First-principles data

| Crystal | Symmetry | System | Functional | Remark | Result | expt. |
|---|---|---|---|---|---|---|
| zinc-blende GaSb | F-43m | -1.6% uniaxial strain along [001] | DFT (PBE) | - | computed bandgap energy 0.00 eV | unstrained GaSb (ZnS type, F-43m): band gap 0.7 eV (298 K) |
| Al5CuPt2IrCo | Pm, No. 6 | lattice fixed to that of CoIrNi2CuAl5 | DFT (PBEsol) | - | density of states within about 0.2 eV of the Fermi energy 0.303 states/eV per atom | - |
| InGaSeTe | R3m | +1.5% biaxial strain in the (0001) plane | PBE+D3(BJ) | - | length of lattice vector a 4.110 Å; lattice parameter c 24.55 Å; mass density 5.426 g/cm3; ⟨d_NN⟩ 2.653 Å; shortest bond length from Te to its first coordination sphere 2.811 Å; maximum distance from Te to its first-shell neighbors 2.811 Å | - |
| GaIn3SbAs3 | Pm, No. 6 | - | DFT (PBE) | doubtful | Debye temperature derived from elastic moduli 228.3 K | - |
| PbSi2C3 | P3m1, No. 156 | - | MACE-MPA-0 (machine-learned potential) | - | compression modulus 193 GPa | - |
| GaInPSb | Pmm2, No. 25 | - | PW91 | - | atomic volume 28.6 A^3/atom | - |
| InV3Sc2O9 | P63cm, No. 185 | - | PBE+U | - | largest single-site spin moment (m_max) 1.840 μB | - |
| NaMnSb | P4/nmm | -2% uniaxial strain along [110] | DFT (PBEsol) | - | net magnetic moment μ 0.00 μB/atom | - |
| Ru4Ge3Si | R3 | - | DFT (PBEsol) | doubtful: it includes the strain energy of another functional's geometry | enthalpy of formation -0.40 eV atom⁻¹ | - |
| AlIn3Sb4 | Cm, No. 8 | Cm-ordered, unlike-pair fraction 38% | PBE0 | doubtful: it includes the strain energy of another functional's geometry | total energy minus that of the Cm configuration in which 42% of pairs are unlike 0.088 meV per atom | - |
| Fe3Pd3CoMn | Pmm2, No. 25 | - | PW91 | - | density of states within about 0.2 eV of the Fermi energy 0.892 states/eV per atom; spin polarisation of the electronic states near the Fermi level -65.82 %; largest single-site spin moment (m_max) 3.681 μB | - |
| HgCdS2 | Ima2, No. 46 | - | DFT (PBEsol) | - | mass density 6.237 g/cm3; ⟨d_NN⟩ 2.528 Å; length of lattice vector a 8.282 Å; b 8.276 Å; lattice parameter c 11.72 Å | - |